Calculated properties

Calculations on an ordered alloy with Si on 1 of 8 Ga sites in gallium nitride (GaN) (P6₃mc, no. 186) (wurtzite phase, neutral Ga₇SiN₈ cell with P3m1 symmetry, under uniaxial tensile stress in the [0001] direction) with r²SCAN yield a distance between the Ga-N neighbours that the load stretches most (at 11.9% tensile strain) of 2.394 Å, a distance between the Ga-N neighbours that the load stretches most (at 12.5% tensile strain) of 2.439 Å, a distance between the Ga-N neighbours that the load stretches most (at 13.1% tensile strain) of 2.490 Å, a distance between the Ga-N neighbours that the load stretches most (at 13.8% tensile strain) of 2.550 Å and a distance between the Ga-N neighbours that the load stretches most (at 15% tensile strain) of 2.669 Å.